According to MACE-MPA-0 (machine-learned potential), hexagonal Ir$_5$Th [P6/mmm, no. 191] (remark: without LO-TO splitting) has an ω$_{max}$(Γ) of 184 1/cm.